First-principles data

W (tungsten) (Pm-3n), I_{i} migration by r2SCAN meta-GGA (remark: not checked against measurements; the small cell strains the interstitial, raising its energy; the small cell strains the saddle, raising its energy) -> classical energy barrier to three-dimensional migration (no ZPE) 0.76 eV, ZPE-corrected migration barrier for 3D diffusion 0.75 eV
CaF2 (calcium fluoride) (Fm-3m), Cl interstitial (Cl_{i}), in the lowest form on its migration path by r2SCAN meta-GGA (remark: not checked against measurements) -> lowest principal elastic dipole moment at charge +1 and E_F = E_v (positive sign: defect expands the lattice) 8.1 eV, elastic dipole P_mid (intermediate eigenvalue, positive for outward expansion of the crystal), charge +1, E_F = VBM 17.3 eV, P_1 in the +1 charge state for E_F = E_v (elastic dipole principal values ordered P_1 ≥ P_2 ≥ P_3, positive for dilatation of the crystal) 19.9 eV
OH-terminated α-cristobalite SiO2(101) bearing 4.9 single Si–OH groups per square nanometer, O atom (in C4H12NO3Si; bonded to O and C) of the adsorbed product of the step O-SiMe2(NMe2)* + O3 → O-SiMe(NMe2)(OOOMe)* (earlier: SiMe2(NMe2)2 binds at O-H and loses NMe2 as HNMe2), coverage 0.61 per nm² by r2SCAN on r2SCAN+rVV10 geometries (remark: the product may have lower forms; less sure, as electrons probably drifted into a level that the hole pulls down) -> net Bader charge of the core-ionized oxygen atom, core-hole charge included -0.28 e, adsorbate's uptake of Bader electrons in response to core ionisation (overstates the charge transfer) 0.08
amorphous In-Zn oxide (In:Zn = 1:3), O atom (bonded to 1 In and 3 Zn; 3.67 Å from the defect) at interstitial H (charge -1; as H on metal; nearest metals In at 1.8 Å, Zn at 2.5 Å, Zn at 2.6 Å, Zn at 2.7 Å and Zn at 3.2 Å) by r2SCAN meta-GGA (remark: not checked against measurements; a learned potential made the glass; usually not the lowest form at this charge; without the cell's charged background, about 0.2 eV higher per unit of positive charge; with the core hole its sign may differ) -> initial-state ΔBE(O 1s) vs. the O mean in the defect-free film 0.16 eV, O 1s binding energy shift in the initial-state approximation, relative to the same atom without the defect -0.11 eV
β-gallium(III) oxide, defect pair of a Zr dopant on a Ga site and an O monovacancy (Zr_{Ga}–V_{O}), on the Ga site with 6 O neighbours at a mean 2.00 Å and the O site with 4 Ga neighbours at a mean 2.01 Å, net spin 1 μB at charge +2 and 0 μB at charge +1, in a metastable form at charge +2 and +1 by r2SCAN meta-GGA (remark: one charge is never the lowest (negative U); the pair isn't bound at some charges; the host also self-traps holes; such barriers missed their lab check, and real ones can be far lower) -> classical hole capture barrier at charge +1 from the configuration coordinate diagram 0.03 eV, nonradiative hole capture barrier in the Marcus approximation, charge state +1 before capture 0.03 eV
hexagonal La2O3 (P-3m1), Cr on La's site, net spin 2 μB at charge +1 and 3 μB at charge 0 by r2SCAN + one-dimensional multiphonon theory with HSE06 coupling (remark: the host also self-traps holes; from an extrapolated curve; such values missed their lab check badly, and real capture can be far faster) -> hole capture cross section by direct multiphonon emission at 300 K for the defect in charge state 0 1.4e-18 cm²
amorphous indium gallium oxide with an atomic In:Ga ratio of 2:1, O atom (bonded to 4 In; 2.76 Å from the defect) at an O vacancy (charge 0; the missing O was bonded to 4 In; nearest metals In at 1.7 Å, In at 1.9 Å, In at 2.3 Å, In at 2.4 Å and Ga at 3.5 Å) by HSE06 on r2SCAN geometries (remark: such values missed their lab check; a learned potential made the glass; it may ionize in a larger cell; the sign means little, as η is near 1) -> oxygen-17 quadrupolar coupling C_Q -3.37 MHz
vitreous Nb2O5, reaction Nb-O + H2 → Nb-H + H-O of one molecule with one Nb-O bond, at one 3.99 Å bond picked for a low transition state, with the attacked Nb bonded to 6 O, and the leaving O to 2 Nb at angles of 55° and 167° to the bond, with the molecule beside it, before it reacts by r2SCAN+rVV10 (remark: a learned potential made the glass; other bonds change too) -> attacked-Nb Bader charge 2.81 e, Bader charge on the leaving O atom -1.05 e, Bader charge on the attacking H atom of the molecule 0.02 e, Bader charge q(H) of the transferred atom 0.01 e
reaction Rh(acac)(cod)* + O* → Rh(CH3C(O)CHC(CH2)O)(cod)* + OH* on Rh(211) precovered with 7.9 O per nm², 1.78 nm² cell, acac: acetylacetonate, cod: 1,5-cyclooctadiene by r2SCAN+rVV10//rev-vdW-DF2 (remark: the same calculation in rev-vdW-DF2 missed its lab check on clean surfaces' barriers; the barrier may be too high, as the path starts above the reactants' lowest state; the layer rearranges into a higher form than its reference, and a lower one may exist; the clean surface was searched harder than the layer; the slab's lower magnetic state isn't used; it binds differently on the clean surface; the clean surface's cell may differ in width) -> transition-state destabilization relative to the clean surface, both energies referenced to the gas (positive = less stable) 3.56 eV
porous organosilicate glass (SiCOH) with two methyl groups to three Si (modelled as Si27C18O45H54), reaction Si-CH3 + CH3OH → Si-OCH3 + CH4 of one molecule with one Si-CH3 bond, at one 1.83 Å bond picked as typical, with the attacked Si bonded to 3 O and 1 C, and the leaving C to 3 H and 1 Si at angles of 110°, 110° and 112° to the bond by r2SCAN on r2SCAN+rVV10 geometries (remark: not checked against measurements; the glass is a bond-switching model) -> reactant complex energy with respect to the isolated molecule and the empty glass -0.30 eV
the reaction Ti(CH3)2Cp2(g) + 2 (CH3)3CNH2(g) → Ti(s) + 2 CpH(g) + 2 CH3C(CH3)NH(g) + 4 CH3(g) by rev-vdW-DF2 (remark: this method missed its lab check, putting depositions too far uphill) -> electronic energy of reaction 11.44 eV, ΔG at 200 °C with each gas at 1 bar 6.61 eV, ΔG at 300 °C with each gas at 1 bar 5.75 eV, ΔG at 400 °C with each gas at 1 bar 4.90 eV
β-silicon nitride, Cd dopant on a Si site (Cd_{Si}), charge 0, spin 1, about Cs symmetry, nucleus: N with 2 Si at 1.71 Å and 1 Cd at 2.13 Å, 3.22 Å from the atom with the most spin by PBEsol on HSE06 geometries -> ¹⁴N isotropic hyperfine coupling constant 4.87 MHz, dipolar hyperfine coupling T of ¹⁴N (A∥ = A_iso + 2T) 9.65 MHz, C_Q(¹⁴N) 2.06 MHz, spin density integrated over the atom's Voronoi cell 0.399 electrons
gaseous IrCl(NH2), name: amidochloroiridium by binary-encounter-Bethe (BEB) theory on G0W0 levels//ωB97X-D3(BJ) (remark: not checked against measurements; a ground state's spin is unsure) -> electron-impact TICS at 10 eV 0.279 Å², electron-impact TICS at 12 eV 1.15 Å², electron-impact TICS at 15 eV 3.20 Å², electron-impact TICS at 20 eV 6.21 Å², electron-impact TICS at 30 eV 10.1 Å², electron-impact TICS at 50 eV 12.9 Å²
alpha-Al2O3 (R-3c), Y on Al's site next to a vacancy of O, charge -1, spin 1/2, about C1 symmetry, nucleus: Y with 7 O at 2.12 to 2.99 Å, part of the defect and with the most spin by HSE06 hybrid DFT (remark: hardly checked against measurements for such a metal; the orbital term is left out, and may be large; the isotropic part lacks core polarization) -> ⁸⁹Y isotropic hyperfine coupling constant -9.34 MHz, axial component b of the ⁸⁹Y hyperfine tensor (where A∥ = a + 2b) -8.48 MHz
6-layer WSe2 (stacking AbA/CaC/AbA/CaC/AbA/BcB), sites lettered from the bottom, anions in capitals by rev-vdW-DF2 with spin-orbit coupling (remark: not checked against measurements) -> VBM energy at K with the top-side vacuum level set to zero -5.085 eV, projected weight of the highest-energy valence band state on layer 1 from the bottom 0.00 %, projected weight of the highest-energy valence band state on layer 2 from the bottom 0.00 %, projected weight of the highest-energy valence band state on layer 3 from the bottom 0.00 %, projected weight of the highest-energy valence band state on layer 4 from the bottom 0.00 %, projected weight of the highest-energy valence band state on layer 5 from the bottom 1 %
vapor-phase protonolysis CpRh(η⁴-C4H6) + CH3OH → Rh(CH2CHCHCH2)(CH3O) + CpH by transition-state theory with Eckart tunneling on PW6B95-D3(BJ)//ωB97X-D3(BJ) (remark: the same calculation in ωB97M-V missed its lab check on rates) -> log10 k_HPL at 100 °C (k in cm³/molecule/s) -34.5, log10 k_HPL at 200 °C (k in cm³/molecule/s) -30.2, log10 k_HPL at 300 °C (k in cm³/molecule/s) -27.4, log10 k_HPL at 400 °C (k in cm³/molecule/s) -25.4
TiB2 (titanium diboride) (P6/mmm), AlB2-type structure, in tension along [10-10], other stresses relaxed by r2SCAN meta-GGA -> true tensile stress at 1% strain 6.37 GPa, true tensile stress at 2.5% strain 15.2 GPa, true tensile stress at 5% strain 28.4 GPa, true tensile stress at 7.5% strain 39.2 GPa, true tensile stress at 10% strain 47.4 GPa, true tensile stress at 12.5% strain 52.8 GPa
NiAl (nickel monoaluminide) (Pm-3m), in tension along [221], other stresses relaxed by r2SCAN meta-GGA (remark: past the first instability in r2SCAN) -> transverse strain ε_[1-10] under an applied tensile strain of 25% -0.3 %
perovskite SrZrO3 with 2 K for Sr and 1 O vacancy per 8 formula units, lowest arrangement found, stress-free, space group Pm, pseudocubic axes a ≤ b ≤ c by r2SCAN+rVV10 (remark: not checked against measurements; the cell is polar, so this may be a frozen ferroelectric's response; includes local shifts around the defects) -> ionic polarisation (point-charge model, formal valences) 2.8 μC cm⁻²
the reaction Cu(P(CH3)3)(acac)(g) + 34 Al(CH3)2Cl(g) → CuAl2(s) + 15 AlH(CH3)2(g) + 17 Al(CH3)Cl2(g) + P(CH3)3(g) + CH2CCHCCH(g) + 3/2 C2H2(g) + 2 CO(g) + 16 CH3(g), acac: acetylacetonate by CCSD(T) with measured sublimation enthalpies and rev-vdW-DF2's formation energy of the solid -> heat of reaction at 298 K (ΔH) 46.78 eV
wurtzite beryllia, defect pair of a F dopant on an O site and an O monovacancy (F_{O}–V_{O}), in its lowest form at each charge by HSE06 hybrid DFT (remark: its two charges lie on unlike sites or axes; a charge isn't stable at this strain; not checked against measurements) -> thermodynamic transition level ε(+1/0) relative to the valence band maximum under -2% biaxial strain in the (001) plane 7.262 eV
α-In2Se3-type Ga2Se2Te QL, atomic order Se-Ga-Te-Ga-Se (bottom first), relaxed from a polar start, fourfold metal below and sixfold above by r2SCAN+rVV10 (remark: not checked against measurements; rough, as the gap is nearly or fully closed; the polar form is unstable; another form is lower than the polar one) -> thickness from atomic positions (z_max − z_min) 6.63 Å, z of the middle anion minus the mean metal z 0.380 Å, P_2D (out of plane, positive upward) -9.63 pC/m, electrostatic potential offset of the upper vacuum from the lower vacuum -1.088 V
gaseous Mg(O2CH), name: (formato)magnesium by binary-encounter-Bethe (BEB) theory on Hartree-Fock orbitals with an ωB97M-V threshold (remark: this method missed its lab check) -> total electron-impact ionization cross section at the peak 7.06 Å²
Si (silicon) (Fd-3m), Si-site Ir impurity at the Frank partial bounding an extrinsic stacking fault, Burgers vector 1/3⟨111⟩, line along ⟨110⟩, fault plane (111), core structure: 5/7 ring, with every atom fourfold, one defect per 15.4 Å of line by r2SCAN meta-GGA -> Ir nearest-neighbour distance at the dislocation core (q = -1) 2.34 Å, Löwdin charge on Ir at the dislocation core in charge state -1 0.22 e, core-centre distance of the minimum-energy site, charge -1 0.6 Å, ΔV/V (Voronoi) of its most favorable site in the clean core (q = -1) -2.9 %
Ge(100)-(2×1), with one SH and one H on each dimer, and every SH on the same side of the row, Cl atom (in Cl3Hf; bonded to Hf; Cl-Hf 2.30 Å) of the adsorbed product of the step S-H* + HfCl4 → S-HfCl3* + HCl, coverage 0.78 per nm² by r2SCAN ΔSCF on r2SCAN+rVV10 geometries (remark: not checked against measurements; the product may have lower forms) -> E_B(Cl 2p3/2) − E_B(Cl 2p3/2, Cl bonded to Hf in HfCl4 gas) -1.78 eV, initial-state component of the Cl 2p3/2 binding energy shift with respect to Cl bound to Hf in gaseous HfCl4 -0.32 eV, final-state term of ΔBE(Cl 2p3/2) vs. gas-phase HfCl4 (reference Cl bonded to Hf) -1.46 eV
amorphous gallium zinc oxide with an atomic Ga:Zn ratio of 2:1, O atom (bonded to 2 Ga and 1 Zn; 3.44 Å from the defect) at interstitial H (charge -1; as a hydroxyl; nearest metals Ga at 2.4 Å, Zn at 2.5 Å, Zn at 2.6 Å, Zn at 2.6 Å and Ga at 2.7 Å) by LAK on r2SCAN geometries (remark: such values missed their lab check; a learned potential made the glass; metals trap two of the electrons; includes a lasting rearrangement of the glass) -> oxygen-17 quadrupolar coupling C_Q 4.92 MHz
aqueous [Cr(C2H5O7P2)(OH)(H2O)3]⁻ ion, octahedral, quartet, ligand bound by 2 phosphoryl O, protonated at alcohol O and phosphoryl O; ligand, in any protonation state: 1-hydroxyethane-1,1-diphosphonate by B3LYP-D4/C-PCM with no outer waters -> harmonic wavenumber of the highest-frequency mode 3812 cm-1
MoB (molybdenum monoboride) (I4_1/amd) by r2SCAN + Boltzmann transport (remark: this method missed its lab check) -> electrical resistivity due to phonon scattering at 373 K, current along a 16.2 uOhm cm, electrical resistivity due to phonon scattering at 373 K, current along c 22.1 uOhm cm, phonon-limited electrical resistivity at 373 K, averaged over directions 17.8 uOhm cm
the aqueous half-reaction [Cu(H2PO2)(H2O)5]⁺ + e⁻ ⇌ [Cu(H2PO2)(H2O)2] + 3 H2O, ligand, in any protonation state: hypophosphite by LC-ωPBE-D3(BJ)/SMD//B3LYP-D4 with no outer waters and a literature proton hydration energy (remark: the same calculation in ωB97M-V/SMD missed its lab check; the method's mean absolute error on like measurements is 0.44 V) -> standard half-cell reduction potential versus SHE 0.68 V
the gas-phase protolysis Ga(CH3O)F2 + CH3OH → Ga(CH3O)2F + HF by collision-limit rate theory on PW6B95-D3(BJ)//ωB97X-D3(BJ) (remark: the same calculation in ωB97M-V missed its lab check on rates; no saddle was found, and the real rate may be far lower) -> log10 of the upper-bound bimolecular rate constant in cm³/(molecule·s) at 100 °C (high-pressure limit) -14.0, log10 of the upper-bound bimolecular rate constant in cm³/(molecule·s) at 200 °C (high-pressure limit) -13.3, log10 of the upper-bound bimolecular rate constant in cm³/(molecule·s) at 300 °C (high-pressure limit) -12.8, log10 of the upper-bound bimolecular rate constant in cm³/(molecule·s) at 400 °C (high-pressure limit) -12.5
amorphous gallium zinc oxide with an atomic Ga:Zn ratio of 1:2, Zn atom (bonded to 4 O; 2.99 Å from the defect) at an O vacancy (charge +2; the missing O was bonded to 1 Ga and 2 Zn; nearest metals Zn at 2.4 Å, Ga at 2.4 Å, Zn at 3.0 Å, Zn at 3.2 Å and Zn at 3.5 Å) by r2SCAN meta-GGA (remark: not checked against measurements; a learned potential made the glass; without the cell's charged background, about 0.2 eV higher per unit of positive charge; with the core hole its sign may differ) -> initial-state ΔBE(Zn 1s) vs. the Zn mean in the defect-free film 0.84 eV, Zn 1s binding energy shift in the initial-state approximation, relative to the same atom without the defect 0.94 eV
cleavage of the Ge–O bond by HF in water for the Ge(OH)-OGeOH cluster model of GeO, 3 further explicit waters, etchant at 1 mol/L, an alternative to the lowest path found, associative path by r2SCAN-D4/SMD//B3LYP-D4 (remark: this method missed its lab check; rough, as a constrained structure stands in for a saddle) -> effective activation Gibbs energy at 25 °C (maximum rise above the lowest preceding minimum, reactants included) 26.8 kJ/mol